Relaxed structures from a DFT study of Al(dmap)I2 adsorbed on Al/Cu-terminated η2-CuAl(001) (axes b < c < a)

They can include metastable forms and reference structures, such as a clean host or a free molecule. Learned potentials proposed many of the starting structures, and made any amorphous part.

A slab (Al73C5Cu66H12I2NO), relaxed in rev-vdW-DF2 with the first 96 atoms held:
160
Lattice="12.7364 0 0 -3.9308 11.6078 0 0 0 27.5" pbc="T T F"
Al 2.988 1.012 6
Al 9.356 1.012 6
Cu 0.957 2.48 6.026
Cu 7.325 2.48 6.026
Al 1.677 4.881 6
Al 8.045 4.881 6
Cu -0.354 6.35 6.026
Cu 6.015 6.35 6.026
Al 0.367 8.75 6
Al 6.735 8.75 6
Cu -1.664 10.219 6.026
Cu 4.704 10.219 6.026
Al 0.236 0.08 6.053
Al 6.604 0.08 6.053
Al -1.074 3.949 6.053
Al 5.294 3.949 6.053
Al -2.385 7.819 6.053
Al 3.984 7.819 6.053
Cu 3.058 3.192 7.314
Cu 9.426 3.192 7.314
Cu 1.748 7.061 7.314
Cu 8.116 7.061 7.314
Cu 0.438 10.931 7.314
Cu 6.806 10.931 7.314
Cu 5.284 1.789 7.399
Cu 11.652 1.789 7.399
Cu 3.973 5.659 7.399
Cu 10.341 5.659 7.399
Cu 2.663 9.528 7.399
Cu 9.031 9.528 7.399
Al 0.909 2.464 8.638
Al 7.277 2.464 8.638
Al -0.401 6.334 8.638
Al 5.967 6.334 8.638
Al -1.711 10.203 8.638
Al 4.657 10.203 8.638
Al 3.487 1.181 8.86
Al 9.855 1.181 8.86
Al 2.177 5.05 8.86
Al 8.545 5.05 8.86
Al 0.866 8.919 8.86
Al 7.235 8.919 8.86
Al 4.754 3.767 9.083
Al 11.123 3.767 9.083
Al 3.444 7.636 9.083
Al 9.812 7.636 9.083
Al 2.134 11.505 9.083
Al 8.502 11.505 9.083
Cu 1.69 0.572 10.321
Cu 8.059 0.572 10.321
Cu 0.38 4.442 10.321
Cu 6.748 4.442 10.321
Cu -0.93 8.311 10.321
Cu 5.438 8.311 10.321
Cu 2.605 3.039 10.406
Cu 8.974 3.039 10.406
Cu 1.295 6.908 10.406
Cu 7.663 6.908 10.406
Cu -0.015 10.777 10.406
Cu 6.353 10.777 10.406
Al 3.986 1.35 11.72
Al 10.354 1.35 11.72
Al 0.37 2.282 11.668
Al 6.738 2.282 11.668
Cu 4.707 3.75 11.694
Cu 11.075 3.75 11.694
Al 2.676 5.219 11.72
Al 9.044 5.219 11.72
Al -0.941 6.151 11.668
Al 5.427 6.151 11.668
Cu 3.397 7.62 11.694
Cu 9.765 7.62 11.694
Al 1.366 9.088 11.72
Al 7.734 9.088 11.72
Al -2.251 10.02 11.668
Al 4.117 10.02 11.668
Cu 2.086 11.489 11.694
Cu 8.455 11.489 11.694
Cu 1.75 0.593 12.982
Cu 8.119 0.593 12.982
Cu 0.44 4.462 12.982
Cu 6.808 4.462 12.982
Cu -0.87 8.331 12.982
Cu 5.498 8.331 12.982
Cu 2.666 3.059 13.067
Cu 9.034 3.059 13.067
Cu 1.355 6.928 13.067
Cu 7.723 6.928 13.067
Cu 0.045 10.798 13.067
Cu 6.413 10.798 13.067
Al 4.659 3.734 14.305
Al 11.028 3.734 14.305
Al 3.349 7.604 14.305
Al 9.717 7.604 14.305
Al 2.039 11.473 14.305
Al 8.407 11.473 14.305
Al 0.848 2.448 14.541
Al 7.237 2.432 14.543
Al -0.465 6.311 14.535
Al -1.773 10.177 14.544
Al 4.576 10.163 14.532
Al 5.91 6.338 14.581
Al 9.812 1.137 14.756
Al 3.425 1.161 14.77
Al 2.128 5.033 14.778
Al 8.501 5.036 14.761
Al 0.813 8.901 14.753
Al 7.159 8.927 14.77
Cu 11.81 1.848 16.07
Cu 5.446 1.853 16.057
Cu 6.297 4.287 16.095
Cu 10.498 5.709 16.052
Cu 4.118 5.761 16.142
Cu 2.824 9.538 16.094
Cu 9.184 9.57 16.074
Cu 1.223 0.417 16.166
Cu 7.591 0.425 16.156
Cu -0.085 4.291 16.177
Cu -1.412 8.144 16.172
Cu 4.956 8.127 16.236
Al 3.999 3.513 17.124
Al 1.356 11.244 17.089
Al 7.75 11.245 17.149
Al 10.352 3.51 17.171
Al 9.02 7.346 17.173
Cu 0.699 8.874 17.243
Al 5.121 10.367 17.239
Cu 3.327 1.133 17.282
Cu 9.701 1.143 17.257
Al 1.34 2.624 17.314
Cu 2.037 5.021 17.294
Cu 8.399 4.98 17.265
Al 0.092 6.506 17.26
Cu 7.084 8.84 17.269
Al -1.297 10.344 17.32
Al 7.662 2.591 17.435
Al 6.316 6.422 17.49
Al 2.784 7.46 17.552
O 6.091 5.892 19.316
Al 7.701 4.979 19.511
H 4.087 5.489 19.475
H 5.164 8.108 19.545
H 3.572 9.883 19.485
N 3.086 7.819 19.689
H 1.831 9.531 19.673
C 2.839 9.25 20.008
C 4.852 6.024 20.072
I 6.969 2.406 20.156
H 2.179 5.957 20.223
H 1.078 7.35 20.156
C 4.472 7.509 20.158
C 2.085 7.025 20.453
H 2.933 9.409 21.096
H 4.564 7.859 21.204
H 5.177 4.318 21.381
C 4.972 5.393 21.447
I 9.005 5.931 21.49
H 2.22 7.195 21.535
H 4.025 5.524 21.991
H 5.773 5.875 22.029

A slab (Al73C5Cu66H12I2NO), relaxed in rev-vdW-DF2 with the first 96 atoms held:
160
Lattice="12.7364 0 0 -3.9308 11.6078 0 0 0 27.5" pbc="T T F"
Al 2.988 1.012 6
Al 9.356 1.012 6
Cu 0.957 2.48 6.026
Cu 7.325 2.48 6.026
Al 1.677 4.881 6
Al 8.045 4.881 6
Cu -0.354 6.35 6.026
Cu 6.015 6.35 6.026
Al 0.367 8.75 6
Al 6.735 8.75 6
Cu -1.664 10.219 6.026
Cu 4.704 10.219 6.026
Al 0.236 0.08 6.053
Al 6.604 0.08 6.053
Al -1.074 3.949 6.053
Al 5.294 3.949 6.053
Al -2.385 7.819 6.053
Al 3.984 7.819 6.053
Cu 3.058 3.192 7.314
Cu 9.426 3.192 7.314
Cu 1.748 7.061 7.314
Cu 8.116 7.061 7.314
Cu 0.438 10.931 7.314
Cu 6.806 10.931 7.314
Cu 5.284 1.789 7.399
Cu 11.652 1.789 7.399
Cu 3.973 5.659 7.399
Cu 10.341 5.659 7.399
Cu 2.663 9.528 7.399
Cu 9.031 9.528 7.399
Al 0.909 2.464 8.638
Al 7.277 2.464 8.638
Al -0.401 6.334 8.638
Al 5.967 6.334 8.638
Al -1.711 10.203 8.638
Al 4.657 10.203 8.638
Al 3.487 1.181 8.86
Al 9.855 1.181 8.86
Al 2.177 5.05 8.86
Al 8.545 5.05 8.86
Al 0.866 8.919 8.86
Al 7.235 8.919 8.86
Al 4.754 3.767 9.083
Al 11.123 3.767 9.083
Al 3.444 7.636 9.083
Al 9.812 7.636 9.083
Al 2.134 11.505 9.083
Al 8.502 11.505 9.083
Cu 1.69 0.572 10.321
Cu 8.059 0.572 10.321
Cu 0.38 4.442 10.321
Cu 6.748 4.442 10.321
Cu -0.93 8.311 10.321
Cu 5.438 8.311 10.321
Cu 2.605 3.039 10.406
Cu 8.974 3.039 10.406
Cu 1.295 6.908 10.406
Cu 7.663 6.908 10.406
Cu -0.015 10.777 10.406
Cu 6.353 10.777 10.406
Al 3.986 1.35 11.72
Al 10.354 1.35 11.72
Al 0.37 2.282 11.668
Al 6.738 2.282 11.668
Cu 4.707 3.75 11.694
Cu 11.075 3.75 11.694
Al 2.676 5.219 11.72
Al 9.044 5.219 11.72
Al -0.941 6.151 11.668
Al 5.427 6.151 11.668
Cu 3.397 7.62 11.694
Cu 9.765 7.62 11.694
Al 1.366 9.088 11.72
Al 7.734 9.088 11.72
Al -2.251 10.02 11.668
Al 4.117 10.02 11.668
Cu 2.086 11.489 11.694
Cu 8.455 11.489 11.694
Cu 1.75 0.593 12.982
Cu 8.119 0.593 12.982
Cu 0.44 4.462 12.982
Cu 6.808 4.462 12.982
Cu -0.87 8.331 12.982
Cu 5.498 8.331 12.982
Cu 2.666 3.059 13.067
Cu 9.034 3.059 13.067
Cu 1.355 6.928 13.067
Cu 7.723 6.928 13.067
Cu 0.045 10.798 13.067
Cu 6.413 10.798 13.067
Al 4.659 3.734 14.305
Al 11.028 3.734 14.305
Al 3.349 7.604 14.305
Al 9.717 7.604 14.305
Al 2.039 11.473 14.305
Al 8.407 11.473 14.305
Al 5.913 6.3 14.539
Al 4.595 10.198 14.542
Al 0.882 2.458 14.61
Al 7.261 2.454 14.6
Al -0.463 6.313 14.553
Al -1.77 10.183 14.553
Al 9.833 1.151 14.693
Al 2.123 5.07 14.748
Al 8.502 5.059 14.733
Al 3.462 1.136 14.754
Al 0.801 8.894 14.779
Al 7.179 8.901 14.762
Cu 1.224 0.424 16.128
Cu 5.453 1.848 16.1
Cu 11.788 1.838 16.059
Cu -0.089 4.272 16.135
Cu 4.139 5.708 16.067
Cu 10.515 5.664 16.1
Cu 4.979 8.15 16.142
Cu 2.818 9.571 16.067
Cu 9.17 9.607 16.089
Cu 7.566 0.43 16.19
Cu 6.286 4.241 16.208
Cu -1.403 8.15 16.155
Cu 9.702 1.105 17.141
Al 3.935 3.491 17.127
Al 2.675 7.373 17.145
Al 9.063 7.37 17.123
Al 1.318 11.217 17.074
Cu 2.011 5.011 17.239
Cu 8.408 4.976 17.21
Cu 3.318 1.116 17.258
Al -0.011 6.449 17.339
Al 6.412 6.468 17.279
Cu 0.688 8.848 17.295
Cu 7.09 8.864 17.273
Al -1.337 10.345 17.346
Al 5.137 10.359 17.26
Al 7.832 11.293 17.398
Al 1.275 2.575 17.494
Al 7.746 2.604 17.534
Al 10.427 3.492 17.452
O 10.882 3.289 19.289
H 5.771 1.224 19.496
H 7.326 0.33 19.566
N 7.496 2.45 19.647
Al -0.13 2.643 19.591
H 9.069 5.29 19.718
H 5.66 3.487 19.769
H 7.093 4.533 19.869
C 6.766 1.188 19.963
H 9.284 1.399 20.017
C 6.676 3.57 20.179
I 8.224 11.603 20.168
C 8.819 2.331 20.376
C 9.927 3.404 20.4
C 9.561 4.863 20.606
H 10.483 5.431 20.793
H 6.651 1.081 21.055
H 10.511 3.095 21.286
H 6.624 3.512 21.28
H 8.547 2.172 21.438
H 8.9 4.981 21.477
I 0.634 3.753 21.781
